At the r2SCAN ΔSCF on r2SCAN+rVV10 geometries level, a C atom (bonded to H and 2 C, and to Mo of the surface; C-C 1.49 Å, C-surface Mo 2.09 Å; one of 2 alike) of intact adsorbed Mo(C6H6)2 on clean (110) surface of molybdenum (surface coverage 0.89 nm⁻²) (remark: not checked against measurements; partly dissociated, with a bond stretched by over 18%) shows a core-level C 1s binding-energy shift (relative to C bonded to H, 2 C and Mo in gaseous Mo(C6H6)2, after adding the adsorbate-free surface's work function) of -1.51 eV, an initial-state part of the C 1s shift (relative to C bonded to H, 2 C and Mo in gaseous Mo(C6H6)2, after adding the adsorbate-free surface's work function) of 0.97 eV and a final-state (screening) part of the C 1s shift (relative to C bonded to H, 2 C and Mo in gaseous Mo(C6H6)2, after adding the adsorbate-free surface's work function) of -2.48 eV.
According to transition-state theory on r2SCAN+rVV10, the reaction O-BH2* + NH3 → O-BH(NH2)* + H2 (co-reactant's ligand exchange; following O-H* + BH3 → O-BH2* + H2; the grafted B is bonded to one O of the surface) on α-cristobalite SiO2(101) at a hydroxyl coverage of 4.9 nm⁻² (one OH per silanol Si) (in-plane supercell area of 1.63 nm²) (remark: this method missed its lab check on barriers) has a log10(r/s⁻¹) per free site from the gas at 1 Torr and 300 °C of 2.8, a log10(r/s⁻¹) per free site from the gas at 1 Torr and 400 °C of 2.5, a log10 of the first-order rate constant in s⁻¹ for barrier crossing from the adsorbed state at 100 °C of 0.0, a log10 of the first-order rate constant in s⁻¹ for barrier crossing from the adsorbed state at 200 °C of 2.6, a log10 of the first-order rate constant in s⁻¹ for barrier crossing from the adsorbed state at 300 °C of 4.3 and a log10 of the first-order rate constant in s⁻¹ for barrier crossing from the adsorbed state at 400 °C of 5.4.
At the G0W0@ωB97X-D3(BJ)//ωB97X-D3(BJ) level, gaseous InHEt2 (name: diethylhydridoindium) (remark: not checked against measurements) shows an EB of occupied level 2 (numbered from the HOMO, degenerate levels grouped) of 9.5 eV, an EB of occupied level 3 (numbered from the HOMO, degenerate levels grouped) of 12.4 eV, an EB of occupied level 4 (numbered from the HOMO, degenerate levels grouped) of 12.8 eV, an EB of occupied level 5 (numbered from the HOMO, degenerate levels grouped) of 13.1 eV, an EB of occupied level 6 (numbered from the HOMO, degenerate levels grouped) of 14.4 eV and an EB of occupied level 7 (numbered from the HOMO, degenerate levels grouped) of 14.8 eV.
According to LAK on r2SCAN geometries, an O atom (bonded to 1 In and 3 Zn; 2.41 Å from the defect) at an O vacancy holding two H (charge 0; as two H on metals; the missing O was bonded to 3 In and 1 Zn; nearest metals In at 1.7 Å, Zn at 2.3 Å, In at 2.4 Å, In at 2.7 Å and In at 3.6 Å) in amorphous In-Zn-O with In:Zn = 1:3 (remark: such values missed their lab check; a learned potential made the glass) has a ¹⁷O quadrupolar coupling constant C_Q of 3.05 MHz.
According to PBEsol, the band of the Ga-O stretch of OH bonded to Ga and Mo (one mode per cell) at the reacting site after the step O-H* + MoO2Cl2 → O-MoO2Cl* + HCl on amorphous InGaZnO4 surface model (OH coverage = 6.9 nm⁻²) (in-plane cell area of 1.2 nm²) (remark: one small patch, and a learned potential made the glass; the product may have lower forms) has an average bond length for the stretching mode of 1.860 Å.
At the r2SCAN+rVV10 level, the reaction SiH3Cl(g) → SiH2Cl* + H* (dissociative adsorption; SiH2Cl goes to the Ge rest atom and H to the Ge adatom) at an adatom and the nearest rest atom (bare Ge and bare Ge) on clean Ge(111)-2x2, adatom model (A = 1.66 nm² per surface cell) (remark: not checked against measurements) shows an adsorption energy before reaction (negative if bound) of -0.34 eV, a reaction energy from separated reactants to product of -0.16 eV and an E(product, best site found) − E(separated reactants) of -0.88 eV.
At the PBE0-D3(BJ)/SMD//B3LYP-D4 level, the aqueous cleavage of the Ti-N bond of TiF3-NHTi(OH)3 (a cluster model of the oxidised surface of a nitride of Ti) by HF with H3O⁺ (3 further explicit waters, etchant at 1 mol/L, its parts already together, a path on which the metal first binds the new group) (remark: this method missed its lab check; in ωB97M-V/SMD it lies below a neighboring minimum, so is no barrier from that side; includes the metal's uptake of water; the metal may hold too few waters; forms with a further bridge, which can be much lower, were left out) shows a G(TS2) − G(separated reactants) for H transfer at 25 °C of -60.0 kJ mol⁻¹.
According to HSE06-D3(BJ)//r2SCAN+rVV10, the reaction O-H* + [Cu(iPr-amd)]2 → O-Cu2(iPr-amd)* + HiPr-amd (first ligand exchange; iPr-amd = N,N'-diisopropylacetamidinato) on hydroxylated α-Al2O3(0001), with 15.3 bridging OH per nm² (1.37 nm² cell) (remark: r2SCAN+rVV10 missed its lab check on barriers) has an Ea (relative to the adsorbed state) of 1.61 eV, an energy of the transition state above the separated reactants of -0.32 eV, an energy barrier of the reverse surface reaction, from adsorbed products of 0.42 eV and an overall energy barrier including desorption (largest rise from any state to a later one) of 1.72 eV.
According to BEEF-vdW on rev-vdW-DF2 geometries, an ordered monolayer of the sulfonic acid C4H10O3S (R-SO3H → RSO3* + H*, R = butyl, H* on a surface anion) on adsorbate-free hexagonal-phase La2O3(0001) (surface density 4.99 molecules per nm², 2 in each cell) (remark: not checked against measurements; includes a rearrangement of the surface) has a reaction energy per molecule relative to the uncoated surface and gas-phase molecules (negative = favorable) of -1.76 eV.
According to r2SCAN+rVV10, the etch step *Ta + *OH + HF(g) + HF(g) → *Ta-F + HF(g) + H2O(g) (HF turning OH into H2O, with a second HF as the proton's relay) on a-Ta2O5 with 4.7 surface OH sites per nm² (at a site with one Ta that starts bonded to O at 1.88, O at 1.89, O at 1.90, O at 1.91 and O at 2.05 Å, 1.27 nm² cell) (remark: one patch of a glass that a learned potential made; the surface is metastable, as it has a lower form) has a calculated electronic gap of the starting thin slab model, counting surface states of 3.73 eV, a calculated thin-slab bandgap (transition state, surface states included) of 3.71 eV and a calculated electronic band gap of the thin slab model at the end of the step, including surface states, with any evolved gas removed of 3.72 eV.
At the LC-ωPBE-D3(BJ)/SMD//B3LYP-D4 level, the aqueous cleavage of the W-O bond of WO2(OH)-OWO2OH (a cluster model of WO3) by HF2⁻ (2 further explicit waters, etchant at 1 mol/L, a path on which the metal first binds the new group) (remark: this method missed its lab check; no saddle was found, so a constrained structure stands in for it; includes the metal's uptake of water; the metal may hold too few waters; forms with a further bridge, which can be much lower, were left out) shows a Gibbs free energy of TS3 (W-O bond cleavage) relative to the separated reactants at 25 °C of -56.5 kJ mol⁻¹.
According to PBEsol, hexagonal Co [No. 194] (under uniaxial tension along [2-1-13], all other stress components relaxed) (remark: past the first instability in PBEsol) has a total magnetisation of a 2-atom cell strained 8.8% in tension of 3.24 μB, a total magnetisation of a 2-atom cell strained 10% in tension of 3.25 μB, a total magnetisation of a 2-atom cell strained 10.6% in tension of 3.25 μB, a total magnetisation of a 2-atom cell strained 11.2% in tension of 3.26 μB, a total magnetisation of a 2-atom cell strained 11.9% in tension of 3.26 μB and a total magnetisation of a 2-atom cell strained 12.5% in tension of 3.26 μB.
According to harmonic transition-state theory on r2SCAN+rVV10//rev-vdW-DF2, the reaction TiCp2* → Ti(cyclo[CCHCHCHCH])(Cp)* + H* on Si-terminated C49-TiSi2(021) (axes a < c < b) (remark: the same calculation in rev-vdW-DF2 missed its lab check on barriers; the surface itself rearranges) has a log10 k_fwd (s⁻¹) at 200 °C of 11.6, a log10 k_fwd (s⁻¹) at 300 °C of 11.8, a log10 k_fwd (s⁻¹) at 400 °C of 12.0 and a log10 of the backward rate constant in site⁻¹ s⁻¹ at 300 °C and unit coverages of 0.8.
According to RPBE on r2SCAN geometries, an added Sn atom in a-Ru70Ta30 (relaxation started from the biggest holes in the network, averaged over sites) (remark: the same calculation in r2SCAN missed its lab check; a learned potential made the glass; single hops understate the barrier to diffusion) has an energy barrier of the most facile single hop of 1.68 eV.
According to RPBE-D3//r2SCAN+rVV10, BCl3 on unterminated Si(111)-(2×2) adatom/rest-atom surface (molecular adsorption, coverage 0.65 nm⁻²) (remark: the same calculation in r2SCAN+rVV10 missed its lab check; at best metastable, as a reacted form is lower in r2SCAN+rVV10) has a ΔE_ads (negative means binding) of -1.22 eV.
At the r2SCAN level, the complex formed by a P-for-Si substitution and a P-for-Si substitution in β-Si3N4 [No. 176] (total spin moment of 0 μB in the +2 charge state and 1 μB in the +1 charge state) (remark: one charge is never the lowest (negative U); the pair isn't bound at some charges; such barriers missed their lab check, and real ones can be far lower) shows a classical hole-capture energy barrier from the crossing of the configuration-coordinate curves, initial charge +1 of 0.11 eV and a ΔEb for h⁺ capture (Marcus), initial charge state +1 of 0.27 eV.
According to r2SCAN+rVV10//rev-vdW-DF2, the surface reaction SiH2OC(CH3)(CHC(CH3)(O))_ads → acac_ads + SiH2_ads on Rh(100) (acac: acetylacetonate) (remark: the same calculation in rev-vdW-DF2 missed its lab check; the saddle is mainly another motion than the bond's breaking; a reactant or product has no intact minimum; further bonds break past the saddle) has an ETS − EIS, with the adsorbed reactant as initial state of 0.06 eV.
According to r2SCAN, fcc Cu symmetric tilt Σ5 (310)/[001] GB with Na solute (one segregated atom for every 0.81 nm² of boundary) (remark: only its sign was checked against measurements) has a Rice-Wang ΔW_sep per solute, most favorable free-surface site on either side of the fracture (< 0 embrittling) of -1.46 eV and a change in work of separation per unit area (solute at its most stable site on either fracture surface) of -0.29 J/m^2.
At the rev-vdW-DF2//r2SCAN+rVV10 level, the ligand transfer Cl* + Hdmae → dmae* + HCl (dmae = 2-dimethylaminoethoxide), which hands dmae to a top Ni atom (originally bonded to 5 Cl) on (10-14) NiCl2 (surface area of 1.44 nm² per cell) (remark: not checked against measurements; the product has a lower form) shows a ΔE_rxn (separated reactants → separated products) of -0.29 eV and an energy of the desorbed gaseous product relative to its adsorbed state of 0.30 eV.
According to HSE06 on r2SCAN geometries, an O atom (bonded to 1 Ga and 2 Zn; 3.02 Å from the defect) at interstitial H (charge +1; as a hydroxyl; nearest metals Zn at 2.4 Å, Ga at 2.5 Å, Zn at 2.6 Å, Ga at 2.6 Å and Zn at 2.8 Å) in amorphous Ga-Zn-O with Ga:Zn = 1:5 (remark: such values missed their lab check; a learned potential made the glass) has a ¹⁷O quadrupolar coupling constant C_Q of 3.72 MHz.
According to ωB97M-V/SMD//B3LYP-D4, the aqueous oxidation of the Si-Sb bond of SiF3-SbH2 (a cluster model of antimony-doped silicon) by HO2⁻ (stepwise oxidation mechanism, 3 additional explicit waters, etchant concentration 1 mol/L) (remark: this method missed its lab check; no saddle was found, so a constrained structure stands in for it) has a relative electronic energy of TS1 (Si–O bond forming, separated reactants = 0) of -25.0 kJ mol⁻¹.
According to r2SCAN ΔSCF on r2SCAN+rVV10 geometries, an O atom (bonded to C) of intact adsorbed CO on aminated monoclinic HfO2(001) with 3.8 × 10¹⁴ cm⁻² bridging NH2 and 3.8 × 10¹⁴ cm⁻² bridging OH (surface coverage 0.95 nm⁻²) (remark: its lab check passed, but had no case like this; the surface is metastable, as it has a lower form) has an O 1s CLS in the initial-state approximation, relative to the substrate peak of 3.93 eV.
At the DD-r2SCAN level, the complex formed by a Be-for-Si substitution and an As-for-Si substitution in 4H-SiC (lowest-energy structure taken separately for each charge) (remark: not checked against measurements) shows a lowest principal value of the force dipole tensor at defect charge q = 0 (positive when it dilates the crystal) of 0.9 eV, a median of the three elastic dipole tensor eigenvalues for the defect with charge 0 (positive when the crystal tends to expand) of 3.1 eV and an elastic dipole tensor, max. principal value (q = 0, > 0 for expansion) of 3.3 eV.
At the DLPNO-CCSD(T)/CBS//B3LYP-D4 plus ωB97M-V/SMD solvation level, the aqueous reaction H2O2 + SiF(OH)(GeH3)2 → H2O + SiF(OH)(GeH3)(OGeH3) (undissociated molecules at 1 mol/L in pure water, no explicit solvent) (remark: checked against only a few measurements) shows a free-energy change ΔG from reactants to products at 25 °C of -482.1 kJ mol⁻¹.
According to r2SCAN ΔSCF on r2SCAN+rVV10 geometries, an F atom (in FN; bonded to N) of reacted NF3 (split into FN (on Ge and Si), F (on Si) and F (on Ge)) on bare Si0.5Ge0.5(100), with buckled dimers (p(2×2)) (coverage 0.82 per nm²) (remark: not checked against measurements; one random arrangement of the alloy; other products may be lower; less sure, as electrons probably drifted into a level that the hole pulls down) has a F 1s core-level shift (CLS) from the line of F bound to N in gas-phase NF3 of -5.29 eV and a final-state relaxation contribution to the F 1s chemical shift from fluorine bonded to nitrogen in the free NF3 molecule of -3.65 eV.
According to r2SCAN on r2SCAN+rVV10 geometries, an F atom (in F5W; bonded to W; F-W 1.88 Å) of the adsorbed product of the step WF6 → WF5* + F* on bare InP(110) (coverage 0.68 per nm²) (remark: the product may have lower forms; less sure, as electrons probably drifted into a level that the hole pulls down) has a Bader charge on core-ionised F, counting the hole's positive charge of 0.04 e and an extra electrons in the adsorbate's Bader volumes with the core hole relative to the ground state (overestimate of charge transfer) of 0.64.
At the ωB97X-D3(BJ) level, the exchange reaction TaBr5(g) + BCl3(g) → TaBr4Cl(g) + BBrCl2(g) shows a d(Ta-Br) for the reacting bond of reactant 1 of 2.46 Å, a Ta–Br Mayer bond order in the first reactant (reacting bond) of 1.15, a q(Ta) (Hirshfeld, reactant 1) of 0.48 e, a B–Cl interatomic distance for the bond undergoing reaction in the second reactant of 1.74 Å, a Mayer's bond order for the reacting boron-chlorine bond in the second-listed reactant of 1.33 and a q(B) (Hirshfeld, second reactant) of 0.16 e.
At the HSE06 on r2SCAN+rVV10 geometries level, Pca2₁ ZrO2 with Mg on 3.12% and W on 3.12% of the cation sites (all stresses relaxed to zero, one SQS model Zr30MgWO64, homogeneous (not domain-wall) switching with polar and spacer layers swapped) (remark: the band's highest image may be no saddle; another path to the same state is lower) shows a calculated band gap Eg (at the transition state) of 4.52 eV.
According to BEEF-vdW on rev-vdW-DF2 geometries, an ordered monolayer of the phosphonic acid C11H25O4P (R-PO(OH)2 → RPO3H* + ½ H2, R = 11-hydroxyundecyl) on bare Al(111) (4.15 molecules per nm², 2 per cell) (remark: not checked against measurements; a thicker slab binds a little more weakly) has a reaction energy per molecule relative to the uncoated surface and gas-phase molecules (negative = favorable) of -3.04 eV.
According to LDA on r2SCAN+rVV10 geometries, a free-standing (010) slab of polar orthorhombic (Pca21) ZrO2 with 2 cation layers (polar axis along c, 2 O per surface replaced by 2 F each, per 27 Å² cell) (remark: not checked against measurements; the bare film is only metastable; it may have no barrier to the lower form; only metastable) has a ΔE_rxn per O exchanged for 2 F (clean-slab reference, HF consumed, H2O formed, negative if favored) of -2.295 eV.
At the ωB97M-V/SMD//B3LYP-D4 with 12 explicit outer waters level, the aqueous equilibrium [MoO2(C6H5O2)2] + C6H6O2 ⇌ [MoO(C6H4O2)(C6H5O2)2] + H2O (ligand, in any protonation state: catecholate) (remark: not checked against measurements, and ωB97M-V/SMD's mean absolute error on binding constants is 2.5 log units) shows a log10 equilibrium constant (25 °C) of -8.7 and a standard molar Gibbs energy of reaction at 25 °C of 49.8 kJ mol⁻¹.
According to HSE06, a Ru-for-In substitution in bixbyite In2O3 [No. 206] (In sublattice position coordinated by 6 O atoms, mean separation 2.18 Å, total spin magnetization 2 μB (charge state +1), 1 μB (charge state 0)) (remark: the host also self-traps holes; such energies were too low in their lab check) has a vertical emission energy for recombination of a valence band hole with the defect in charge state 0 of 1.74 eV.